DFT results

PET-OMAD-S (machine-learned potential) run on Ca2Pd3AgGa4 (space group P-4m2), -1% biaxial strain in the (001) plane finished: volume = 18.7 Å³ per atom
GGA-PBEsol run on In8NAs7 (space group R3), +4.5% shear strain between [1-100] and [0001] finished: energy relative to the unstrained cell = 3.780 meV/atom, shear stress = 1.115 GPa
PET-MAD-S 1.6 (machine-learned potential) run on cubic SnAu (space group Pm-3m) finished: formation energy = 0.06 eV per atom; vs experiment: SnAu (NiAs type, P63/mmc): formation enthalpy -30.1 kJ/mol (298 K)
GGA-PBEsol run on orthorhombic Ni₄Ru₂NbTa (space group Pmm2) finished: volume = 12.7 Å³ per atom
r2SCAN+D4 run on monoclinic C₄H₃BrN₂ (space group P2₁/c) finished: electron effective mass = 4.00 electron masses
rev-vdW-DF2 run on Cu3TaS3Te (space group R3m), -1% uniaxial strain along [1-100] finished: calculated band gap = 1.59 eV
GGA-PBEsol run on triclinic AuK₄I₂Cl (space group P-1) finished: formation energy = -1.31 eV per atom
PBEsol+DMFT run on CdCoF5 (space group Immm), +2.4% shear strain between [010] and [001] finished: largest lasting moment of a d shell in the paramagnet = 3.804 μB, largest instantaneous moment of a d shell = 3.827 μB